Q: What does r2SCAN give for hexagonal Ta$_2$PdAl$_3$ [P6$_3$/mmc]?
A: The computed E$_g$^SOC is 0.00 eV.

Task: estimate the r2SCAN result for Ca4Pd3Au [P4/mmm].
Answer: calcium 3d density of states at the Fermi energy per eV per calcium atom 0.24, palladium 4d density of states at the Fermi energy per eV per palladium atom 0.090 and gold 5d density of states at the Fermi energy per eV per gold atom 0.032

Task: estimate the r2SCAN result for La2Cu2Au [C2/m].
Answer: La 5d orbital occupancy per atom 2.3, centroid of the occupied La 5d PDOS (E$_F$ = 0) -2.07 eV, La 4f orbital occupancy per atom 0.2, centroid of the occupied La 4f PDOS (E$_F$ = 0) -1.98 eV, Cu 3d orbital occupancy per atom 9.7 and centroid of the occupied Cu 3d PDOS (E$_F$ = 0) -3.04 eV

Q: What does r2SCAN give for orthorhombic La$_3$Pt$_3$Si$_7$ [Amm2]?
A: The lanthanum 5d density of states at the Fermi energy per eV per lanthanum atom is 0.42, the lanthanum 4f density of states at the Fermi energy per eV per lanthanum atom is 0.11, the platinum 5d density of states at the Fermi energy per eV per platinum atom is 0.16 and the silicon 3p density of states at the Fermi energy per eV per silicon atom is 0.26.

Q: What does r2SCAN give for hexagonal Zn$_2$In$_3$ [P6$_3$/mmc]?
A: The interband ε$_2$ at 3 eV is 7.3 and the interband ε$_2$ at 5 eV is 2.1.

Q: What does r2SCAN give for YCuSi2 [P21/m]?
A: The interband ε$_2$ at 3 eV is 16 and the interband ε$_2$ at 5 eV is 8.8.

Task: estimate the r2SCAN result for TaNbO5 [Cc].
Answer: electron density-of-states effective mass 1.4 m_0, N$_C$ (300 K) 4.3e+19 cm⁻³, energy separation to the next conduction band 0.25 eV, effective hole mass 2.9 m_0, hole density-of-states effective mass 3.1 m_0 and effective DOS N$_v$ (T = 300 K) 1.4e+20 cm⁻³

Q: What does r2SCAN give for tetragonal Ca$_2$AgGa$_4$Al$_3$ [P$\bar{4}$m2]?
A: The free-carrier plasma frequency is 4.57 eV, the rms band velocity at the Fermi level is 8.37 ×10⁵ m/s, the resistivity–mean free path product (ρλ) is 20.6 ×10⁻¹⁶ Ω m², the lowest free-carrier plasma energy is 2.25 eV, the plasma frequency along the direction where it is highest is 5.37 eV and the electrical resistivity times electron mean free path (ρ·λ) for transport along the best axis is 15.2 ×10⁻¹⁶ Ω m².